Computed values

4H-CSi, C(Si)–v(Si) center, 4H polytype, charge -2, spin 1, on the hexagonal site of Si and the quasi-cubic site of Si, about C1 symmetry, nucleus: C with 4 C at 1.57 to 1.69 Å, part of the defect, 1.57 Å from the atom with the most spin by r²SCAN on HSE06 geometries (remark: in a test radical the isotropic part was over 25% off the all-electron value) -> isotropic ¹³C hyperfine coupling a -14.4 MHz, axial ¹³C hyperfine coupling b (A∥ = a + 2b) 0.42 MHz
diamond (C), Cu(C), charge +1, spin 1, about C3v symmetry, nucleus: C with 4 C at 1.52 to 1.55 Å, 3.92 Å from the atom with the most spin, mean of 6 alike by DD-PBE0 on HSE06 geometries -> isotropic ¹³C hyperfine coupling a 12.4 MHz, axial ¹³C hyperfine coupling b (A∥ = a + 2b) 2.44 MHz, net spin on the atom (in its Voronoi cell) 0.035 electrons